gaseous Hf(NiPr2)(OMe)3, name: (diisopropylamido)trimethoxohafnium by ωB97M-V//ωB97X-D3(BJ) (remark: the ion is at best metastable) → Hf 5d share of the extra electron's orbital in the relaxed anion 36 %, Hf 6s share of the extra electron's orbital in the relaxed anion 27 %, share of the extra electron's orbital in the relaxed anion that lies outside the free atoms' occupied shells 22 %, root-mean-square radius of the extra electron's orbital in the relaxed anion 2.6 Å